DFT results

Crystal, System, Theory, Remark, Result
[La(H3SiO4)2(H2O)6]⁺ cation in water, "square antiprismatic, singlet, ligand bound by 2 O, protonated at O ×6; ligand, in any protonation state: silicate", B3LYP-D4/C-PCM with no outer waters, -, shortest La–O bond distance to the ligand 2.420 Å; longest La–O_L distance 2.483 Å; min. La–water bond length 2.662 Å; maximum La–O distance to coordinated water 2.707 Å
"SiH(NMe2)3 adsorbed on hydroxylated bixbyite In2O3(111), with 3.4 bridging OH per nm²", "coverage 0.56 per nm², reacted: split into SiC4H12N2 (on O) and C2H7N (unbound), 1 Si-H and 1 Si-N bonds opened and 1 N-H bond formed", rev-vdW-DF2//r²SCAN+rVV10, "not checked against measurements; electrons probably enter the slab's conduction band, so it's sensitive to the cell and method; other products may be lower", adsorption energy of the reacted state relative to the gas-phase molecule (negative if exothermic) -2.32 eV
"W(110), with half a layer of O in threefold hollows (2×1)", "Mo atom (in ClMoO2; bonded to 2 O and Cl, and to 2 W of the surface) of reacted MoO2Cl2 (split into ClMoO2 (on W) and Cl (on W)), coverage 0.88 per nm²", r²SCAN ΔSCF on r²SCAN+rVV10 geometries, not checked against measurements; other products may be lower; less sure for a transition metal in a compound, "work-function-corrected Mo 3d5/2 BE shift (adsorbate-free surface Φ added) relative to Mo coordinated by 2 O and 2 Cl in gas-phase MoO2Cl2 -5.52 eV; Mo 3d5/2 initial-state CLS (vs. Mo bonded to 2 O and 2 Cl in gas-phase MoO2Cl2, adsorbate-free surface work function added) -1.56 eV; final-state (screening) part of the Mo 3d5/2 shift (relative to Mo bonded to 2 O and 2 Cl in gaseous MoO2Cl2, after adding the adsorbate-free surface's work function) -3.96 eV"
otherwise uncovered (110) surface of InP, "reaction AsH2C(CH3)3(g) + Cl* → AsHC(CH3)3* + HCl(g) (exchange with a surface group; the molecule's H atom bonds to the surface group's Cl atom, and the rest of the molecule stays on the surface) at a surface In atom, neighbouring P atom carrying H, lateral cell area 1.47 nm²", r²SCAN+rVV10, -, "ΔE_ZPE of adsorption, prior to reaction 0.01 eV; ZPE contribution to the overall reaction energy, with reactants and products both at infinite separation -0.06 eV"
TS for inward diffusion of H at Al-terminated NiAl(100), "1.5 H atoms per nm², between the lowest-energy site up to 2.15 Å below the surface and the lowest-energy site 2.15–4.3 Å below it", rev-vdW-DF2, -, height of H relative to the top atomic plane of the clean surface -2.00 Å; r(H–nearest Ni) 1.53 Å; r(H–nearest Al) 1.90 Å; Bader net atomic charge Q(H) -0.56 e
"unsupported w-GaN(0001) film (P6_3mc, 6 cation layers)", "2×2 supercell, 2 F⁻ adsorbed on the positive surface and as many H⁺ on the negative surface per 35 Å² cell", r²SCAN on r²SCAN+rVV10 geometries, "not checked against measurements; unsure, as the film's gap is nearly or fully closed in r2SCAN+rVV10; includes the effect of the field from its faces' net charge", "surface excess energy per unit area relative to the parent crystal and gaseous HF at 0 K, averaged over both sides 0.945 J/m^2; energy relative to bulk wurtzite (P63mc) and isolated HF at 0 K 172.6 meV per cation; ΔE per surface charge pair added by HF uptake, vs. the bare slab (negative if favorable) -5.157 eV"
gas-phase dissociation Pt(CO)2(thf)⁻ (in loosely held pieces) → Pt(CO)2⁻ + THF, thf: tetrahydrofuran, ωB97M-V//ωB97X-D3(BJ), not checked against measurements, fragmentation energy at 0 K 0.35 eV
hafnium substituting for zinc near the interface of amorphous HfO2 on amorphous InGaZn4O7, "2.1 Å into the amorphous InGaZn4O7 from interface 1, at a site bonded to 4 O, Fermi level at the VBM of amorphous InGaZn4O7, against hcp Hf and hcp Zn", r²SCAN, one site in one model; not converged with the cell's size; not checked against measurements, E^f (q = +2) -9.06 eV
pre-reactive complex for the protonolysis reaction GeH2(OH)2 + H2O → GeH(OH)3 + H2 in the gas phase, in the singlet electronic state, PW6B95-D3(BJ)//ωB97X-D3(BJ), not checked against measurements, enthalpy relative to the separated reactants at 298 K -26.5 kJ/mol
reaction TiCpCl3* → Ti(cyclo[CCHCHCHCH])Cl3* + H* on Si/Ti-terminated C54-TiSi2(131) (axes a < b < c), -, harmonic transition-state theory on optB88-vdW//rev-vdW-DF2, "the same calculation in rev-vdW-DF2 missed its lab check on barriers; the barrier may be too low, as DFT didn't follow the whole path; a much lower path may exist; it probably has a faster way to split", "log10(k_1/s⁻¹), forward step, T = 200 °C -4.2; log10(k_1/s⁻¹), forward step, T = 300 °C -1.3; log10(k_1/s⁻¹), forward step, T = 400 °C 0.7; log₁₀ of the surface reaction probability per collision from the gas phase at 300 °C 0.0"
transition state for the gas-phase ligand-exchange reaction ReF6 + SiH(CH3)3 → ReHF5 + SiF(CH3)3, S = 1/2 pathway, ωB97X-D3(BJ), -, imag. freq. (abs. value) 164 cm-1; length of the additional Re-Si bond between the two reactants 3.09 Å; Mayer bond order for the additional inter-reactant Re-Si bond 0.18; Hirshfeld fragment charge (first reactant) -0.27 e; net spin population (α − β) on the first reactant moiety 1.00
the reaction CH3C(CH3)CH3* → CH3C(CH2)CH3* + H* on Hf/N-terminated HfN(100), -, harmonic transition-state theory on RPBE//rev-vdW-DF2, -, "log10(k_1/s⁻¹), forward step, T = 200 °C -1.1; log10(k_1/s⁻¹), forward step, T = 300 °C 1.4; log10(k_1/s⁻¹), forward step, T = 400 °C 3.2; log10 of the backward rate constant in site⁻¹ s⁻¹ at 300 °C and unit coverages 2.0"
wurtzite Al0.75Sc0.25N with compensating vacancies on 2.08% of the cation sites and compensating vacancies on 2.08% of the N sites, "stress-free, one quasi-random Al35Sc12N47 cell, lowest unconstrained path found for polarization reversal in 48 formula units", HSE06 on r²SCAN+rVV10 geometries, -, calculated band gap E_g (at the transition state) 2.80 eV
"Cl/Ge(001)-(2×1), Cl-covered everywhere but the reaction site", "reaction SiH3Cl(g) → SiH2Cl* + H* (dissociative adsorption) at the two atoms of one dimer (bare Ge and bare Ge), surface supercell of 2.56 nm²", transition-state theory on HSE06-D3(BJ)//r²SCAN+rVV10 with a ωB97M-V cluster correction, r2SCAN+rVV10 missed its lab check on barriers, "log10 of the rate in s⁻¹ per unoccupied site for gas-phase reactant at 1 Torr crossing the barrier at 300 °C 0.4; log10 of the rate in s⁻¹ per unoccupied site for gas-phase reactant at 1 Torr crossing the barrier at 400 °C 0.6; log10 of the rate in s⁻¹ per unoccupied site for gas-phase reactant at 1 Torr crossing the barrier at 500 °C 0.8; log10[k(300 °C)/s⁻¹], starting from the adsorbed state 6.2; log10[k(400 °C)/s⁻¹], starting from the adsorbed state 7.1; log10[k(500 °C)/s⁻¹], starting from the adsorbed state 7.8"
regular Si-Si bond site in the near-interface region of SiO2 on (001)-oriented Si0.75Ge0.25 pseudomorphically strained to Si, "1.5 Å into the Si0.75Ge0.25 from interface 1, total charge 0, reaction: Si-Si + H2O → Si-OH + H-Si", r²SCAN+rVV10, one path at one site in one model; not checked against measurements, total-energy change from initial to final state -0.04 eV
a-Ga-Zn-O (cation ratio Ga:Zn = 1:5), "O atom (bonded to 1 Ga and 3 Zn at 2.03 to 2.12 Å), quenched sample no. 6, free of defects", r²SCAN, such values missed their lab check; a learned potential made the glass, electric quadrupole coupling constant C_Q of the O-17 nucleus 3.11 MHz; EFG asymmetry parameter η 0.20
α-AlF3(01-12) at its sixfold site, "reaction Al* + 3 F* + C2H6(g) → Al vacancy + AlF2(C2H5)(g) + HF(g) at a top Al atom (originally bonded to 6 F), 1.92 nm² cell", ωB97M-V//r²SCAN+rVV10, r2SCAN+rVV10 missed its lab check on which materials etch, "overall reaction energy, normalised to the number of atoms removed 7.32 eV"
amorphous 1:4:1 indium-gallium-zinc oxide, "Ga atom (bonded to 4 O; 3.74 Å from the defect) at an O vacancy holding one H (charge -1; as H on metal; the missing O was bonded to 1 In and 3 Ga; nearest metals Ga at 1.8 Å, Ga at 2.0 Å, In at 2.5 Å, Ga at 2.5 Å and Ga at 3.1 Å)", HSE06 on r²SCAN geometries, "such values missed their lab check; a learned potential made the glass; metals trap two of the electrons, and in HSE06 such forms are almost never as stable as charge +1", ⁷¹Ga quadrupolar coupling constant C_Q 24.1 MHz
the transition state for diffusion of Cl into the Sc-terminated ScSi(010) surface, "axes c < a < b, 1.7 Cl atoms/nm², between its most stable site on the surface and that 2.15 to 4.3 Å deep", rev-vdW-DF2, the saddle leads to a state with a displaced host atom, vibrational wavenumber of Cl in the frozen host (lower of two modes normal to the path) 164 cm-1; upper transverse-mode frequency of chlorine in the rigid-lattice approximation 224 cm-1
Cl-covered Ge(110), "neutral Se atom on Ge's site, surface supercell of 1.36 nm²", rev-vdW-DF2//r²SCAN+rVV10, r2SCAN+rVV10 missed its lab check; includes the strain of a crowded layer; the dopant has lost some of that site's bonds, "segregation energy from the 6th to the 2nd atomic layer, negative if favorable -1.19 eV"
"fluorinated monoclinic HfO2(001), with 7.6 bridging F per nm²", "Cl atom (bonded to Zr, and to Hf of the surface; one of 2 alike) of intact adsorbed ZrCl4, coverage 0.95 per nm²", r²SCAN on r²SCAN+rVV10 geometries, "one of several forms of this termination; the surface is metastable, as it has a lower form", "Cl Bader charge (ground state) -0.63 e; final-state Bader charge of Cl, including the core-hole charge 0.06 e; increase in the adsorbate's Bader electron population with the core hole (an overestimate of the charge transfer) 0.18"
the gas-phase dissociative ionization e⁻ + V(NMe2)3 → V(NMe2)2 + NMe2⁺ (rearranged) + 2 e⁻, -, ωB97M-V//ωB97X-D3(BJ), not checked against measurements, thermochemical threshold at 0 K 8.79 eV
monoclinic (P21/c) ZrO2 with N on 1.56% of the anion sites and Cl on 1.56% of the anion sites, "σ = 0, Zr32O62NCl supercell", HSE, not checked against measurements, calculated band gap E_g (counting any defect levels) 5.03 eV
the aqueous cleavage of the Si-N bond of Si(NH2)3-NH2 (a cluster model of silicon nitride) by water, "2 further explicit waters, in pure water, associative path", PBE0-D3(BJ)/SMD//B3LYP-D4, this method missed its lab check; ωB97M-V's Si-N barriers are far below those from measured etch rates, "ΔG‡(25 °C, largest rise from reactants or any earlier minimum) 76.8 kJ/mol; lg(k/s⁻¹) per bond from Eyring theory in pure H2O at 25 °C -0.7"